Computed values

Within DFT (r2SCAN), tetragonal Pd3PtAg2Ga2 intermetallic (I4mm) is found to have a DOS within ~0.4 eV of E_F of 0.271 states/eV per atom, a highest Γ-point phonon frequency of the simulation cell of 222.4 cm⁻¹ and a formation energy referenced to the P4/mmm phases of Pt2AgGa and Pd2AgGa of -5.691 meV/atom.
rhombohedral tantalum niobium sulfide (TaNb3S8) (R3m) was studied in PBEsol+SOC, where its DOS within ~0.4 eV of E_F equals 0.658 states/eV per atom.
Within HISS, triclinic Sc3In3Sn2GeAl3 (P-1) is found to have a DOS within ~0.4 eV of E_F of 0.327 states/eV per atom and a formation energy referenced to the Pmmm phases of ScInSnAl and ScInGeAl of 4.709 meV/atom.
orthorhombic tungsten silicide (WSi) (Amm2) was studied in DFT (LDA), where its DOS within ~0.4 eV of E_F equals 0.355 states/eV per atom.
cubic LaY3 intermetallic (Pm-3m) was studied in DFT (LDA), where its DOS within ~0.4 eV of E_F equals 1.446 states/eV per atom and its mixing energy relative to La and Y in the Fm-3m structure equals 18.02 meV/atom.
Within GAM, monoclinic Sr2Ag3In intermetallic (Cm) is found to have a DOS within ~0.4 eV of E_F of 0.569 states/eV per atom.
Within DFT (r2SCAN), hexagonal zirconium nickel silicide (ZrNi6Si4) (P-6m2) is found to have a DOS within ~0.4 eV of E_F of 0.479 states/eV per atom.
Within HSE06+D3(BJ), trigonal Ti4S5Te3 (P3m1) is found to have a DOS within ~0.4 eV of E_F of 0.310 states/eV per atom.